First-principles data

r²SCAN+rVV10 run on Mo(CO)6 adsorbed on hydroxylated monoclinic HfO2(-111), with 2.3 terminal OH and 2.3 bridging OH per nm², coverage 0.76 per nm², intact (remark: a bond of the surface opens) finished: shortest bond from adsorbate O to surface Hf = 2.22 Å, shortest bond from adsorbate C to surface O = 1.32 Å, shortest hydrogen bond (O-H···O, from the surface's H to the acceptor) = 2.09 Å, largest change in Mo-C bond length on adsorption = 0.159 Å, largest change in C-O bond length on adsorption = 0.138 Å
B2GP-PLYP-D3(BJ)//ωB97X-D3(BJ) run on gas-phase dissociative electron attachment e⁻ + Si(SiMe3)F3 → SiF3⁻ + SiMe3 (remark: not checked against measurements) finished: thermochemical threshold energy at 0 K = 1.39 eV
RPBE//r²SCAN+rVV10 run on β-Si3N4(0001) terminated with 6.0 NH2 and 6.0 NH groups per nm², reaction N-H* + Ta(NMe2)5 → N-Ta(NMe2)4* + HNMe2 (first ligand exchange), 1.50 nm² surface cell (remark: r2SCAN+rVV10 missed its lab check on barriers; includes a rearrangement after desorption) finished: overall barrier (largest rise from any state to a later one, desorption included) = 3.23 eV
LAK on r²SCAN geometries run on In-Ga-Zn oxide (amorphous, 10:1:1 metal atomic ratio), O atom (bonded to 4 In at 2.12 to 2.34 Å), pristine structure from quench run 4 (remark: such values missed their lab check; a learned potential made the glass) finished: quadrupole coupling C_Q of ¹⁷O = 2.33 MHz
rev-vdW-DF2//r²SCAN+rVV10 run on bare Ru(0001), tetrakis(ethylmethylamido)hafnium adsorbed on a full inhibitor layer of butanethiol (bound by BuSH → C4H9S* + ½ H2; 5.7 per nm²), less one molecule per cell,, 1.57 nm² cell (remark: not checked against measurements) finished: molecular adsorption energy (negative if bound) = -0.63 eV
ωB97M-V//ωB97X-D3(BJ) run on gas-phase dissociative electron attachment e⁻ + 1-C4F8 → CF3CF2CFCF + F⁻, parent molecule: octafluoro-1-butene (remark: not checked against measurements) finished: thermochemical threshold energy at 0 K = 2.16 eV
RPBE on rescaled r²SCAN geometries run on cubic copper (space group Fm-3m), Mo_Cu-B_i pair, cell with 108 lattice sites, defect–defect distance 2.01 Å, 4 bridging host atoms, B 5-fold coordinated to Cu (remark: not checked against measurements; the lone B has another site of nearly the same energy) finished: binding energy (positive if they attract) = 0.737 eV
DD-r²SCAN + one-dimensional multiphonon theory with HSE06 coupling run on wurtzite GaN (space group P63mc), interstitial Ni, net spin 2 μB at charge +2 and 1 μB at charge +1 (remark: one vibration describes it poorly; depends on where the coupling is taken; such values missed their lab check badly, and real capture can be far faster) finished: direct multiphonon capture cross-section at 300 K (hole capture at charge +1) = 3e-17 cm²